DFT results

| formula | space group | method | result |
|---|---|---|---|
| AuIn₂PdSr | P4/nmm | DFT (r2SCAN) | states at the Fermi level per eV per atom of its element (Sr 4d) 0.44; states at the Fermi level per eV per atom of its element (Pd 4d) 0.21; states at the Fermi level per eV per atom of its element (Au 5d) 0.083; states at the Fermi level per eV per atom of its element (In 5s) 0.055; states at the Fermi level per eV per atom of its element (In 5p) 0.58 |
| Y5Cu2Sn | I4/mcm | DFT (r2SCAN) | states at the Fermi level per eV per atom of its element (Y 4d) 1.07; states at the Fermi level per eV per atom of its element (Cu 3d) 0.091; states at the Fermi level per eV per atom of its element (Sn 5s) 0.024; states at the Fermi level per eV per atom of its element (Sn 5p) 0.28 |
| C₂Ca₂Ir | P-3m1 | DFT (r2SCAN) | states at the Fermi level per eV per atom of its element (Ca 3d) 0.44; states at the Fermi level per eV per atom of its element (Ir 5d) 0.21; states at the Fermi level per eV per atom of its element (C 2p) 0.22 |
| Ag₂Pd₃Pt₄ | P3m1 | DFT (r2SCAN) | states at the Fermi level per eV per atom of its element (Pd 4d) 1.20; states at the Fermi level per eV per atom of its element (Pt 5d) 1.16; states at the Fermi level per eV per atom of its element (Ag 4d) 0.050 |
| B₅InIr₆ | C2/m | DFT (r2SCAN) | states at the Fermi level per eV per atom of its element (Ir 5d) 0.45; states at the Fermi level per eV per atom of its element (In 5s) 0.21; states at the Fermi level per eV per atom of its element (In 5p) 0.15; states at the Fermi level per eV per atom of its element (B 2p) 0.10 |
| As4Te3 | R-3m | r2SCAN+rVV10 | states at the Fermi level per eV per atom of its element (As 4s) 0.005; states at the Fermi level per eV per atom of its element (As 4p) 0.053; states at the Fermi level per eV per atom of its element (Te 5s) 0.006; states at the Fermi level per eV per atom of its element (Te 5p) 0.030 |
| Ca₂Cu₃In₅ | Cmc2₁ | DFT (r2SCAN) | states at the Fermi level per eV per atom of its element (Ca 3d) 0.38; states at the Fermi level per eV per atom of its element (Cu 3d) 0.078; states at the Fermi level per eV per atom of its element (In 5s) 0.066; states at the Fermi level per eV per atom of its element (In 5p) 0.41 |
| CuGa₄PtY₂ | Amm2 | DFT (r2SCAN) | states at the Fermi level per eV per atom of its element (Y 4d) 0.50; states at the Fermi level per eV per atom of its element (Pt 5d) 0.13; states at the Fermi level per eV per atom of its element (Cu 3d) 0.084; states at the Fermi level per eV per atom of its element (Ga 4s) 0.023; states at the Fermi level per eV per atom of its element (Ga 4p) 0.17 |